Task: estimate the DFT-LDA result for the (11-20) surface of SnSi2Ge3 (P3m1) (6.1 Å film, hydrogen-capped).
Answer: VBM depth below vacuum 4.78 eV